Calculated properties

LAK on r2SCAN geometries gives an O atom (bonded to 2 In and 1 Zn at 1.85 to 2.10 Å) in low-density non-crystalline InGaZnO4 (mass density 5.53 g/cm³) (defect-free quenched configuration #2) (remark: such values missed their lab check; a learned potential made the glass) a NQCC C_Q for ¹⁷O of 3.54 MHz.